* Co2NiAg [I4/mmm]: PET-OMat-S (machine-learned potential) (remark: without LO-TO splitting) highest zone-center phonon frequency 244 cm⁻¹
* GaMgPt5 [P4/mmm], As_Ga center, 1-in-4 replacement: PBEsol substitution energy -0.2 eV